DD-RSH-CAM run on bixbyite indium(III) oxide, aluminum incorporated on the indium sublattice (Al_In), on the 8a site with 6 O neighbours at a mean 2.18 Å (remark: a further charge may be stable) finished: lowest stable defect charge state = 0.00 e
DD-RSH-CAM run on α-germanium selenide (space group Pnma), nitrogen at an interstitial site (N_i) (remark: a charge may not be stable; a lower state may be missing; a further charge may be stable; this method missed its lab check) finished: lowest stable defect charge state = -3 e